First-principles data

Compound  Space group  System  Method  Remark  Dipole moment per step-edge period μ<sub>step</sub> (positive for a work function decrease) [D]
cubic W  No. 229  [01-1] step (for a miscut toward (111)) on the (211) surface, vicinal model: unreconstructed (433), single-height steps, terrace width = 6.4 Å  GGA-PBEsol  such dipoles came out smaller than the few measured ones  0.174
cubic N1 Ti1  No. 225  close-packed A-type step (square microfacet) on the Ti-terminated (111) surface, unreconstructed single-layer step, vicinal (335) surface, terrace width 9.5 Å, most stable edge termination in PBEsol at mid-range chemical potentials, lowest-coordinated atom 3-fold N, excess of 1.3 N atoms per period relative to bulk plus terraces  GGA-PBEsol  such dipoles came out smaller than the few measured ones  0.330
cubic Ni  No. 225  densely packed, square-faceted A step on the (111) facet, vicinal model: unreconstructed (335), single-height steps, terrace width = 7.8 Å  LDA on rescaled PBEsol geometries  such dipoles came out smaller than the few measured ones  0.125
hexagonal Co  No. 194  [-12-10] step (for a miscut toward (0001)) on the (10-11) surface, one-layer step derived from non-reconstructed vicinal (20-23), 10.0 Å terraces capped by a narrowly spaced plane pair, energetically preferred edge termination at the PBEsol level, its lowest-coordination site being Co with 7 nearest neighbors  GGA-PBEsol  such dipoles came out smaller than the few measured ones  0.136
cubic Rh  No. 225  ledge along [1-10] on the (110)-oriented surface, vicinal model: unreconstructed (5 5 -1), single-height steps, terrace width = 9.4 Å  RPBE on rescaled PBEsol geometries  rough, as it depends on the slab's thickness; such dipoles came out smaller than the few measured ones  -0.062
cubic Ir  No. 225  ledge along [1-12] on the (110)-oriented surface, vicinal model: unreconstructed (7 5 -1), single-height steps, terrace width = 6.6 Å  r²SCAN+rVV10 on rescaled PBEsol geometries  rough, as it depends on the slab's thickness; such dipoles came out smaller than the few measured ones  -0.039